{"formula": "tetragonal strontium metatantalate", "sg": "P4/mmm", "xc": "HSEsol", "theoretical electronic band gap [eV]": 3.45, "observed": "SrTa2O6 (orthorhombic, Pnma): band gap = 4.4 eV"}
{"formula": "tetragonal AgZr2Au3", "sg": "P4/mmm", "xc": "HSE06 hybrid DFT", "theoretical electronic band gap [eV]": 0.00}
{"formula": "orthorhombic BaScLiSSe2", "sg": "Cmcm", "case": "(100) in-plane biaxial strain of +1%", "xc": "DFT (PBEsol)", "theoretical electronic band gap [eV]": 1.09}
{"formula": "LiYSe2", "sg": "P3m1", "xc": "DD-r2SCANH", "theoretical electronic band gap [eV]": 3.50}